DFT results

DD-RSH-CAM gives BaLi₂HfSe₃S (Cm, #8) a computed E_g^dir of 4.005 eV.